First-principles data

| crystal | space group | system | method | remark | result |
|---|---|---|---|---|---|
| Mo(NH₃)P(PF₃)₂* dissociation to Mo(NH₃)P(PF₃)* + PF₃* on β-Mo₂N(001) (Mo/N termination) | - | - | optB88-vdW//rev-vdW-DF2 | this method puts whole depositions too far uphill | reaction energy relative to isolated adsorbed species, without coadsorbate interactions 0.21 eV |
| amorphous In-Ga oxide (In:Ga = 1:1) | - | O atom (bonded to 4 In; 3.15 Å from the defect) at an O vacancy (charge 0; the missing O was bonded to 2 In and 1 Ga; nearest metals Ga at 1.6 Å, In at 2.0 Å, In at 2.3 Å, In at 3.6 Å and In at 3.7 Å) | r2SCAN | not checked against measurements; a learned potential made the glass; with the core hole its sign may differ | initial-state O 1s core-level binding energy shift relative to the O average in the defect-free film 0.54 eV; initial-state O 1s core-level binding energy shift relative to the same atom in the defect-free structure 0.10 eV |
| reaction Rh(Me-amd)(CO)2* → Rh(Me-amd)(CO)* + CO* on Rh(111) precovered with 23.5 B per nm² | - | 1.57 nm² cell, Me-amd: N,N'-dimethylacetamidinate | harmonic transition-state theory on rev-vdW-DF2 | this method missed its lab check on clean surfaces' barriers; the layer has a lower arrangement that the search missed; the surface itself rearranges; the search may have missed a lower arrangement of the layer; may be too fast, as any rise to the separated fragments isn't counted | log10 of the reaction probability per gas-surface collision at 300 °C 0.0 |
| a shorted capacitor of tetragonal (P42/nmc) HfO2 (100) between Pt(110) electrodes | - | 8 cation planes thick, clamped to the polar phase's lattice, pseudocubic indices, fourfold axis in the plane along the polar phase's long axis, fcc Pt strained to fit the film, abrupt single-domain model | r2SCAN+rVV10 | not checked against measurements | principal strain ε_min of the electrode constrained to the film lattice (negative if compressive) -6.2 %; major principal strain imposed on the electrode to fit the film (positive in tension) -4.5 % |
| a-InGaO (In:Ga = 2:1) | - | O atom (neighbours Ga at 1.88 Å (which has 5 O), In at 2.03 Å (4 O), In at 2.28 Å (6 O), In at 2.31 Å (6 O); 3.87 Å from the defect) at an O vacancy (charge +2; the missing O was bonded to 2 In and 1 Ga; nearest metals Ga at 2.0 Å, In at 2.0 Å, In at 2.5 Å, In at 3.4 Å and In at 3.4 Å) | r2SCAN with half a core hole | such values missed their lab check; a learned potential made the glass | O K-edge onset energy relative to that of the same atom in the defect-free cell -0.41 eV; defect-induced shift of the same atom's O K-edge absorption centroid -0.17 eV |
| reaction Ti(CH3)2(Cp)* → Ti(CH3)(Cp)* + CH3* on Si/Ti-terminated C54-TiSi2(131) (axes a < b < c) | - | - | rev-vdW-DF2 | this method puts whole depositions too far uphill | reaction energy relative to isolated adsorbed species, without coadsorbate interactions -0.47 eV |
| free-standing Hf₀.₅Zr₀.₅O₂ slab (parent phase: tetragonal P42/nmc, orientation: (101), cation layers: 6) | - | indexed on a 3.6 × 3.6 × 5.2 Å cell, Hf and Zr in alternate planes, with 2 H2O taken up on each face, doped with 2 La for Hf and 1 O vacancy per 45 Å² cell, dopants in the second cation layer at the face with the higher vacuum level before doping | r2SCAN+rVV10 | not checked against measurements; sensitive to the arrangement of H | doping-induced change in the vacuum-level step (face with the higher undoped vacuum level minus face with the lower) 0.61 eV |
| gas-phase ligand-exchange reaction RuCl₄ + SiH(CH₃)₃ → RuHCl₃ + SiCl(CH₃)₃ | - | - | ωB97X-D3(BJ) | - | interatomic distance R(Si-Cl) of the newly created bond in the second product 2.08 Å; Si–Cl Mayer bond order in the second product (new bond) 1.09; Hirshfeld charge on Si in the second product 0.39 e |
| clean h-La₂O₃(0001) surface | - | ordered monolayer of the carboxylic acid C7H6O2 (R-COOH → RCOO* + H*, R = phenyl, H* on a surface anion), 2.99 molecules per nm², 2 per cell | rev-vdW-DF2 | this kind of calculation missed its lab check; such changes were mostly too negative; includes a rearrangement of the surface | work function change upon coating (vacuum level shift, no band bending) -0.98 eV |
| the reaction CH3CHCH* → CH2CHCH* + H* on Si-terminated Mo5Si3(110) | - | - | r2SCAN+rVV10//rev-vdW-DF2 | not checked against measurements | reaction energy relative to isolated adsorbed species, without coadsorbate interactions -0.15 eV |
| GaAs | - | (As_{Ga} + B_{Ga}) complex, charge +2, atom: As with 4 As at 2.47 to 2.55 Å, part of the defect | r2SCAN | - | ground-state partial charge on arsenic from Bader analysis 0.06 e |
| ZrSiO₄ | I4₁/amd | Er_{Si} defect | HSE06 | the carriers may be the host's own; a charge may not be stable; the host's gap may be too narrow; not checked against measurements; 4f levels left out | transition level ε(+3/+2) measured from the VBM 0.35 eV; transition level ε(+3/+2) measured down from the CBM 6.11 eV |
| SiHI2 adsorbed on Si-terminated NbSi2(10-12) precovered with 7.8 CH3 per nm² | - | 1.53 nm² cell | r2SCAN+rVV10//rev-vdW-DF2 | the same calculation in rev-vdW-DF2 missed its lab check on clean surfaces; the surface itself rearranges; the layer rearranges into a higher form than its reference, and a lower one may exist; an adsorbate has partly split; an adsorbed state may be short-lived; may include a further rebuilding of the surface | coverage-induced change in adsorption energy from the clean surface (positive if weaker) 0.90 eV |
| bare Cu2O(111) | - | C atom (bonded to H and 2 C, and to Cu of the surface) of intact adsorbed hexafluoroacetylacetone (enol), coverage 0.81 per nm² | r2SCAN ΔSCF on r2SCAN+rVV10 geometries | its lab check passed, but had no case like this; another termination may be more stable; the surface is metastable, as it has a lower form; includes a rearrangement of the slab; at best metastable, as a reacted form is lower | C 1s binding energy (referenced to the vacuum level of the adsorbate-free surface, calibrated to one measured line) 289.61 eV |
| polar orthorhombic HfO₂ | Pca2₁ | (Y_{Hf} + Hᵢ) complex, charge -1, spin 1/2, about C1 symmetry, nucleus: Hf with 7 O at 2.03 to 2.26 Å, 4.35 Å from the atom with the most spin | DD-PBE0 on HSE06 geometries | this charge is never the stable one; the electron may be partly the host's own; the isotropic part lacks core polarization | Hf-177 isotropic HFCC 18.3 MHz; dipolar ¹⁷⁷Hf hyperfine coupling constant T (A∥ = a_iso + 2T) 0.91 MHz |
| beta-Ga₂O₃ | - | (Fe_{Ga} + Zn_{Ga}) complex, charge -1, spin 5/2, on the Ga site with 4 O at a mean 1.84 Å and the Ga site with 6 O at a mean 2.00 Å, about C1 symmetry, nucleus: Zn with 4 O at 1.92 to 1.96 Å, part of the defect, 3.27 Å from the atom with the most spin | HSE06 | the isotropic part lacks core polarization | isotropic part of the zinc-67 hyperfine coupling 0.91 MHz; ⁶⁷Zn anisotropic hyperfine constant b (A∥ = a + 2b) 0.25 MHz |